Simulation summary

At the DFT-HSE06 level, an O vacancy near the interface of orthorhombic Hf0.5Zr0.5O2(100) on amorphous SiO2 (0.3 Å into the orthorhombic Hf0.5Zr0.5O2 from interface 2, at a site bonded to 1 Hf + 1 Si + 1 Zr) (remark: one site in one model; this method missed its lab check) shows an E(0/-1) − Ev, orthorhombic Hf0.5Zr0.5O2 of 5.09 eV, a transition level below conduction band of orthorhombic Hf0.5Zr0.5O2 (0/-1) of 0.47 eV, an Et − Ev (0/-1), a-SiO2 of 5.54 eV, an energy from the 0/-1 transition level up to the amorphous SiO2 CBM of 1.93 eV, an E(-1/-2) − Ev, orthorhombic Hf0.5Zr0.5O2 of 5.44 eV and a transition level below conduction band of orthorhombic Hf0.5Zr0.5O2 (-1/-2) of 0.13 eV.

According to r2SCAN+rVV10, the band of the Si-Si stretch of SiH2 bonded to two Si (mixed with the Si-Si stretch of SiH3 bonded to Si; motion of the slab's own bonds; one mode per cell) at the reacting site after the step Si2H6(g) → Si2H5* + H* (at an adatom and the nearest rest atom (bare Si and bare Si)) on clean Si(111)-2×2 with adatoms (1.5 nm² cell) (remark: the product may have lower forms) has an average length of the stretching bonds of 2.348 angstrom, a Cartesian interatomic force constant along the bond of 8.4 eV/Å² and a proportion of the band due to the named motion of 45 %.

According to LDA on r2SCAN+rVV10 geometries, Y-doped Pca21 Hf0.5Zr0.5O2 (Y_Hf + V_O pair at a head-to-tail 90° DW, wall plane (011)) (a twin that exchanges b and c, by the operation (a,c,b), cations ordered in planes that alternate along a, charge +1, defect at (0, 0, 0) and (0.25, -0.25, -0.25) of the non-polar parent's cell, 3-fold O site, one defect per 75 Å² of wall, wall moving with oxygen staying in its cation tetrahedron) (remark: not checked against measurements; the periodic cell distorts the wall's potential step; the wall slides freely from some places; only estimated from the clean wall's barrier; uncorrected for its images' field, which can attract the wall) has an overall energy barrier for the domain wall to pass the defect, easier direction of 0.745 eV and a maximum cumulative energy rise as the domain wall passes the defect, harder direction of 0.746 eV.

According to PBEsol on HSE06 geometries, interstitial Hf (charge -2; 1.1 Å into the amorphous SiO2 from the interface; nearest its centre are Hf at 0.0 Å, O at 1.9 Å and O at 2.0 Å) in a stack of interface model of monoclinic HfO2(001) on a-SiO2 (remark: atoms' shifts narrowly missed their lab check; one small model of the interface; includes a wider rearrangement of the stack; atoms move off their sites) has an O 1s ΔBE due to the defect (initial state, single atom, r = 1.9 Å from the defect centre) of -1.96 eV, an O 1s ΔBE due to the defect (initial state, single atom, r = 2.0 Å from the defect centre) of -1.40 eV, an initial-state ΔBE(O 1s) due to the defect (single atom, lower ΔBE of 2 site types 2.1 Å from defect center) of -1.49 eV, an initial-state contribution to the defect-induced O 1s binding-energy shift ΔEB of an individual atom 2.1 Å from the defect center (algebraically higher of 2 distinct shifts at that distance) of -1.23 eV, an initial-state ΔBE(O 1s) due to the defect (single atom, lower ΔBE of 2 site types 2.2 Å from defect center) of -1.36 eV and an initial-state contribution to the defect-induced O 1s binding-energy shift ΔEB of an individual atom 2.2 Å from the defect center (algebraically higher of 2 distinct shifts at that distance) of -0.58 eV.

According to r2SCAN ΔSCF on HSE06 geometries, a Hf atom (bonded to 4 O at 1.94 to 2.11 Å; 2.0 Å from the defect's centre; 0.7 Å into the amorphous HfO2 from the interface) at an O vacancy (charge 0; 1.0 Å into the amorphous Al2O3 from the interface) in a stack of a-HfO2/a-Al2O3 stack (remark: atoms' shifts narrowly missed their lab check; one small model of the interface; the frozen core made Hf's shifts 21% too large in test molecules) has a Hf 4f binding energy shift with respect to the same atom without the defect of -0.57 eV.

According to HISS, oxygen vacancy near the interface of (0001)-oriented Al0.25Ga0.75N with Al2O3 (0.8 Å into the amorphous Al2O3 from interface 1, the Ga face, (0001), of Al0.25Ga0.75N against Al2O3, at a site bonded to 2 Al + 1 Ga, Fermi level at the VBM of Al0.25Ga0.75N, against O2 molecules) (remark: one site in one model; a nearby site is lower; a lower state of another sort isn't counted; a lower structure may be missing; not checked against measurements) has a defect formation energy in charge state +2 of -0.03 eV.

At the ωB97M-V//ωB97X-D3(BJ) level, gas-phase I⁺ formation via e⁻ + ZrI → Zr + I⁺ + 2e⁻ (remark: not checked against measurements; includes a large, rough spin-orbit shift; a ground state's spin is unsure; an atom's spin-orbit lowering may be too small) shows a thermochemical threshold Eth(0 K) of 13.44 eV.

At the r2SCAN with semicore states level, an In atom (bonded to 5 O at 2.05 to 2.30 Å) in In-Ga-Zn oxide (amorphous, 2:2:1 metal atomic ratio) (defect-free, quenched sample 5) (remark: such values missed their lab check, which had only other elements; a learned potential made the glass) shows a quadrupole coupling constant C_Q of ¹¹⁵In of -187 MHz.

At the rev-vdW-DF2 level, the band of the O-H stretch of hydrogen-bonded OH bonded to Si (5 modes per cell) on α-quartz SiO2(10-10) with 7.6 vicinal silanols per nm² (1.3 nm² cell) shows an average length of the stretching bonds of 0.994 angstrom.

According to r2SCAN ΔSCF on r2SCAN+rVV10 geometries, an O atom (bonded to C, and to Zn of the surface) of intact adsorbed acetic acid on ZnO(0001) (wurtzite, hydroxylated, 5.6 bridging OH/nm²) (coverage 0.92 per nm²) (remark: not checked against measurements; the slab has an unscreened polarization field; at best metastable, as a reacted form is lower; a bond of the surface opens) has an O 1s core-level shift with respect to C-bound O in gaseous AcOH of -4.39 eV, an O 1s binding-energy shift excluding final-state relaxation, relative to O bound to C in gaseous AcOH of -2.40 eV and a final-state contribution to the O 1s core-level shift relative to O bonded to C in gas-phase AcOH of -1.99 eV.

At the r2SCAN+rVV10 level, a free-standing ZrO2 slab (parent phase: polar orthorhombic Pca21, orientation: (111), cation layers: 5) (polar axis c, with 1 × (F⁻ added on the positive face and H⁺ added on the negative face) per 46 Å² cell) (remark: not checked against measurements) shows a polar displacement at the film centre normalised to bulk, projected on the bulk polarisation direction of 102 %, a mid-film cation–anion polar displacement (in-plane magnitude) of 0.234 angstrom and a polar displacement Δz (cation minus anion) in the central layers of the slab, toward the positive surface of 0.181 angstrom.

According to HSE06 on r2SCAN geometries, a Zn atom (bonded to 4 O; 3.93 Å from the defect) at an O vacancy (charge 0; the missing O was bonded to 1 In, 1 Ga and 2 Zn; nearest metals Ga at 1.7 Å, Zn at 1.7 Å, In at 1.8 Å, Zn at 2.3 Å and In at 3.4 Å) in In-Ga-Zn oxide (amorphous, 1:1:2 metal atomic ratio) (remark: such values missed their lab check; a learned potential made the glass) has a QCC C_Q for Zn-67 of -15.4 MHz.

According to DFT-r2SCAN, an O atom (neighbours Ga at 1.83 Å (which has 4 O), In at 2.09 Å (4 O), In at 2.12 Å (5 O); 2.57 Å from the defect) at an O vacancy holding one H (charge 0; as H on metal; the missing O was bonded to 3 In; nearest metals In at 2.0 Å, In at 2.3 Å, In at 2.5 Å, In at 3.0 Å and In at 3.5 Å) in In-Ga-Zn oxide (amorphous, 3:2:1 metal atomic ratio) (remark: not checked against measurements; a learned potential made the glass; it may ionize in a larger cell; this form is never the stable one in HSE06) has an A_iso(¹⁷O) of -42.1 MHz, a principal ¹⁷O hyperfine coupling constant of smallest magnitude of -35.6 MHz, a principal ¹⁷O HFCC (middle in magnitude) of -35.8 MHz and a principal value of A(¹⁷O) with the largest magnitude of -54.9 MHz.

At the r2SCAN-D4//ωB97X-D3(BJ) level, electron-impact ion-pair formation from gas-phase AlH(AsH3) producing AlH⁻ and AsH3⁺ (remark: not checked against measurements; the neutral has a lower form) shows a thermochemical threshold Eth(0 K) of 9.56 eV.

At the one-shot HSE06 on r2SCAN+rVV10 orbitals and geometries level, a free-standing (101) film of 6 cation layers cut from tetragonal (P42/nmc) HfO2 (indexed on a 3.6 × 3.6 × 5.2 Å cell, bare, doped with 2 Dy for Hf and 1 O vacancy per 45 Å² cell, dopants in the middle layers) (remark: not checked against measurements; the doped film is only metastable) shows a solution energy (taking up bixbyite Dy2O3 and giving off monoclinic HfO2) of -0.247 eV per Dy.

At the scalar-relativistic ωB97M-V level, a single gas-phase pair of neutral C and As atoms (lowest electronic state found, head-on collision, by centre-of-mass energy) (remark: not checked against measurements) shows a minimum approach distance at an energy of 1 eV of 1.310 angstrom, a minimum approach distance at an energy of 3 eV of 1.266 angstrom, a minimum approach distance at an energy of 10 eV of 1.162 angstrom, a minimum approach distance at an energy of 30 eV of 1.004 angstrom, a minimum approach distance at an energy of 100 eV of 0.769 angstrom and a minimum approach distance at an energy of 300 eV of 0.556 angstrom.

At the r2SCAN+rVV10//rev-vdW-DF2 level, α-TiBr3 (remark: not checked against measurements; has imaginary modes; open d shells are described poorly without a U) shows an enthalpy of formation (from solid Ti and Br₂ gas) of -1.67 eV atom⁻¹.

According to ωB97M-V//ωB97X-D3(BJ), the gas-phase ion-pair formation e⁻ + Rh(acac)(C4H6) → Rh(C4H6)⁺ + acac⁻ + e⁻ (acac: acetylacetonato, ligand: butadiene) (remark: not checked against measurements) has a thermochemical threshold Eth(0 K) of 7.74 eV.

According to B2GP-PLYP-D3(BJ)//ωB97X-D3(BJ), gaseous MoO2(NH2)⁻ (singlet, anion of: amidodioxomolybdenum) has a ΔE_elec(triplet − singlet) of 0.35 eV.

At the optB86b-vdW level, few-layer MoS2 (N = 4, stacking order AbA BcB CbC BcB) (sites lettered from the bottom, anions in capitals) (remark: not checked against measurements) shows an interplanar spacing across the van der Waals gap between layers 1 and 2 from the bottom of 3.039 angstrom, an interplanar spacing across the van der Waals gap between layers 2 and 3 from the bottom of 3.058 angstrom and an interplanar spacing across the van der Waals gap between layers 3 and 4 from the bottom of 3.059 angstrom.

At the DFT-r2SCAN level, B1-phase GaN with Sc occupying 25% of cation sites (stress-free, one quasi-random Ga36Sc12N48 cell) shows an a-axis length of 4.298 angstrom.

At the rev-vdW-DF2 level, the reaction Mo(CH2CHCH2)4* + O* → Mo(CH2CHCH2)3(CH2CHCH)* + OH* on the Mo(110) surface (remark: this method missed its lab check) shows a reaction barrier referenced to the separately adsorbed reactants of 1.22 eV.

At the r2SCAN+rVV10 level, CH2F2 on a clean germanium (100) surface, p(2×2) reconstruction with asymmetric (buckled) dimers (coverage 0.78 per nm², intact) shows a surface distortion energy of 0.01 eV, an energy cost of distorting the adsorbate from its free geometry to its adsorbed geometry of 0.01 eV, an interaction energy of the deformed adsorbate and surface of -0.35 eV, a nonlocal dispersion contribution to the adsorption energy of -0.17 eV, a change in zero-point energy upon adsorption of 0.02 eV and a highest-frequency harmonic mode of the adsorbate of 3124 cm⁻¹.

At the rev-vdW-DF2 level, an adlayer of CH3O on the Al termination of Al3Ta(110) (1.4 nm² cell) shows an electron work function at a surface coverage of 0.7 nm⁻² of 3.82 eV, a Bader net charge per adsorbed species (mean) at 0.7/nm² of -0.97 e, an electron work function at a surface coverage of 2.9 nm⁻² of 3.37 eV, a Bader net charge per adsorbed species (mean) at 2.9/nm² of -0.96 e, an electron work function at a surface coverage of 4.3 nm⁻² of 3.09 eV and a Bader net charge per adsorbed species (mean) at 4.3/nm² of -0.96 e.